compound; symmetry; system; theory; remark; result
Pt2RhSc; P4/mmm, tetragonal; neutral Vac_{Pt}, 32-site supercell, all Δμ = 0 relative to the elemental phases; vdW-DF-cx; doubtful: it includes the strain energy of another functional's geometry; defect formation enthalpy ΔHf 2.8 eV
TaHfGe; I4/mmm, tetragonal; Zr_{Hf}, 25% Zr doping; HSE; -; density of states within about 0.4 eV of the Fermi energy 0.360 states/eV per atom
Y2FeGa6; Fm-3m; -; r²SCAN; without LO-TO splitting; highest Γ-point phonon frequency 259 cm^-1
Ge8Si5C3; Cm, monoclinic; neutral Vac_{Si} (site 5 of 5), 48-site supercell, all Δμ = 0 relative to the elemental phases; r2SCAN+rVV10; -; defect formation enthalpy ΔHf 2.6 eV
TaHfCa2N4; P2/m, monoclinic; C_{N} (next to 3 Ca, 2 Hf and 1 Ta), 1 in every 16 substituted; optB88-vdW; -; density of states within about 0.4 eV of the Fermi energy 0.170 states/eV per atom
Cu3N; Pm-3m; Sc substituting for Cu, 1 in 24; r²SCAN; doubtful: the moment doesn't fit the electron count, so bands are partly filled on this k-mesh; "total spin magnetic moment of the cell 0.707 Bohr magnetons; maximum atom-resolved spin moment 0.096 Bohr magnetons"
Ru5Nb2Ta; Pbam, orthorhombic; -; PET-MAD-S 1.6 (machine-learned potential); -; enthalpy of formation -0.4 eV/atom
4Hb-tantalum disulfide; P63/mmc, hexagonal; Zn_{Ta} (site 2 of 2), 1 in every 12 substituted; SevenNet-l3i5 (machine-learned potential); doubtful: it includes the strain energy of another functional's geometry; substitution energy E_sub 2.7 eV